Crystal & System & Functional & Remark & Energy change on moving the solute from a substitutional site in bulk RhAl to the most stable segregation site [eV] \\
\hline
Si→Rh substitution (Si in place of Rh) at the Σ3 (112)[11̄0] symmetric tilt GB in CsCl-structure RhAl & one solute atom per 0.87 nm² & RPBE & not checked against measurements & -1.15 \\